compound, symmetry, case, theory, remark, result
"ZrO₂, tetragonal, S.G. P42/nmc, cation sites 6.25% Ga and 6.25% V", -, "fully relaxed Zr₂₈Ga₂V₂O₆₄ supercell, one special quasi-random structure", r2SCAN+rVV10, "this method missed its lab check; the tetragonal cell is distorted, and is tetragonal only on average", energy relative to the monoclinic phase -7.1 meV per formula unit
adsorbate-free (100) surface of Si₀.₅Ge₀.₅ with p(2×2)-ordered tilted dimers, -, "N atom (bonded to 2 H and N, and to Si of the surface) of intact adsorbed N2H4, coverage 0.82 × 10¹⁴ cm⁻²", r2SCAN ΔSCF on r2SCAN+rVV10 geometries, one random arrangement of the alloy, "core-level N 1s binding energy (from the vacuum level of the adsorbate-free surface, calibrated to one measured line) 406.99 eV"
cubic strontium titanate, "Pm-3m, No. 221", Ag_Ti, DD-RSH-CAM, a further charge may be stable, highest stable charge 1 e; lowest stable charge -3 e
Hf₀.₅Zr₀.₅O₂/SiO₂/Si(001), -, O atom (bonded to 2 Si at 1.63 Å with an angle of 167°; 4.5 Å from the defect's centre; 0.1 Å into the Si from the Si/SiO2 interface at the channel's lower face) at an O vacancy (charge 0; 1.7 Å into the amorphous SiO2 from the SiO2/Hf0.5Zr0.5O2 interface nearest the channel's lower face) in a stack, HSE06 hybrid DFT, one small model of the interface, intrinsic-atomic-orbital (IAO) charge of O (ground state) -0.92 e
amorphous In-Ga-Zn oxide (In:Ga:Zn = 2:1:2), -, "O atom (bonded to 3 In and 1 Zn; 2.73 Å from the defect) at an O vacancy holding one H (charge +1; as H on metal; the missing O was bonded to 2 In and 1 Zn; nearest metals In at 2.0 Å, Zn at 2.1 Å, In at 2.1 Å, Zn at 2.9 Å and Ga at 3.6 Å)", r2SCAN meta-GGA, such values missed their lab check; a learned potential made the glass, quadrupole coupling C_Q of ¹⁷O -1.76 MHz; field-gradient asymmetry η 0.57
Ni₂Al₃, "P-3m1, No. 164", "freestanding 0.42 nm (10-10) film, 4 atomic planes, both outermost planes Al, [1-210] transport at 300 K", RPBE on rescaled r2SCAN geometries, not checked against measurements; very sensitive to the Fermi level, ballistic conductance per width 2.63 G₀/nm; ballistic conductance per cross-sectional area 0.482 ×10¹⁵ S/m²; ratio to the bulk's ballistic conductance per area 0.837; ratio to the bulk's conductivity (at the same constant relaxation time) 0.611
a free-standing (001) film of 6 cation layers cut from monoclinic (P21/c) ZrO2, -, "2×1 cell, bare, doped with 1 Hf for Zr per 54 Å² cell, dopants in the outermost cation layer", LDA on r2SCAN+rVV10 geometries, the same calculation in r2SCAN+rVV10 missed its lab check, segregation energy from the film's middle (negative if favorable) 0.066 eV per Hf
"initially bare GaN(10-10), after adsorbing 8.1 H per nm²", -, "reaction H(g) → H(surface), 0.99 nm² cell", r2SCAN+rVV10, not checked against measurements, mean reaction energy (from zero up to this coverage) -3.32 eV
ferroelectric orthorhombic hafnium oxide, -, "C_O-v_O complex, q = +2, 3-coordinate O site, point group C1", HSE06 at r2SCAN's lattice, -, bond length C-O (at the defect) 1.495 Å
"γ-polytype InSe (R3m) where Cd occupies 3.12% of the In sites, dopant density 5.3 × 10²⁰ cm⁻³", -, "3D bulk layered phase, charge-neutral ordered dopants, site bonded to 3 Se and 1 In, lower half of its layer along z, undoped r2SCAN+rVV10 cell, 3m dopant site, no spin-orbit", HSE06 on r2SCAN+rVV10 geometries, "this method missed its lab check; another form is close in energy, and other methods may prefer it", optical effective mass along c (undoped host with as many holes in rigid bands) 0.240 m_e; optical effective mass perpendicular to c (undoped host with as many holes in rigid bands) 1.33 m_e
cobalt, "P6₃/mmc, No. 194", "uniaxial strain ⊥ (0001), zero transverse strain", DFT (PBEsol), -, distance between the Co-Co neighbours that the load stretches most (at 0% tensile strain) 2.439 Å; distance between the Co-Co neighbours that the load stretches most (at 1.2% tensile strain) 2.459 Å; distance between the Co-Co neighbours that the load stretches most (at 3% tensile strain) 2.488 Å; distance between the Co-Co neighbours that the load stretches most (at 6% tensile strain) 2.537 Å; distance between the Co-Co neighbours that the load stretches most (at 9% tensile strain) 2.587 Å
"SiCl₄(ads) → SiCl₃(ads) + Cl(ads) on NbSi₂(10-12) (Si termination, I precoverage 5.2 nm⁻²)", -, surface cell area 1.53 nm², RPBE//rev-vdW-DF2, "the surface itself rearranges; the reactant is unbound in this method, so this means little", activation barrier from the adsorbed reactant 2.07 eV
"hydroxylated ZnO(10-10) surface of wurtzite with 3.0 terminal OH, 3.0 bridging OH and 3.0 H₂O molecules per nm²", -, "Al atom (in C4H10AlO; bonded to O and C, and to 2 O of the surface) of the adsorbed product of the step O-H* + AlMe2(OiPr) → O-AlMe(OiPr)* + CH4, coverage 0.75 × 10¹⁴ cm⁻²", PBEsol ΔSCF on r2SCAN+rVV10 geometries, not checked against measurements; the product may have lower forms, core-level Al 2p3/2 binding-energy shift (relative to Al bonded to O and 2 C in gaseous AlMe2(OiPr)) -1.34 eV
[Sb(H₃SiO₄)(OH)₅]⁻ dissolved in water, -, "octahedral, singlet, ligand bound by 1 O, protonated at O ×3; ligand, in any protonation state: silicate", ωB97M-V/SMD//B3LYP-D4 with no outer waters, -, Wiberg bond order from Sb to the ligand's O 0.51; lowest Wiberg bond order from Sb to hydroxide 0.54; highest Wiberg bond order from Sb to hydroxide 0.59
In-Zn-O in the amorphous phase (In:Zn at. ratio 2:1), -, "O atom (bonded to 2 In and 2 Zn; 3.40 Å from the defect) at interstitial H (charge -1; as a hydroxyl; nearest metals Zn at 2.4 Å, In at 2.8 Å, In at 2.9 Å, In at 3.0 Å and In at 3.1 Å)", LAK on r2SCAN geometries, "such values missed their lab check; a learned potential made the glass; metals trap two of the electrons, and in HSE06 such forms are almost never as stable as charge +1", quadrupole coupling C_Q of ¹⁷O 3.09 MHz
P replacing In near the interface between pseudomorphic In₀.₅Ga₀.₅As and the InP(001) substrate, -, "in InP, 6.8 Å from interface 1, bonded to 4 P atoms", HSE06 hybrid DFT, one site in one model; this method missed its lab check; includes rebonding, vertical level above valence band of In0.5Ga0.5As (charge +2 to +1) 0.75 eV; relaxation energy after the vertical transition (charge +2 to +1) 0.28 eV; vertical level above valence band of In0.5Ga0.5As (charge +1 to +2) -0.02 eV; relaxation energy after the vertical transition (charge +1 to +2) 0.49 eV; mass-weighted displacement ΔQ between the charge states (+2/+1) 4.1 amu^½ Å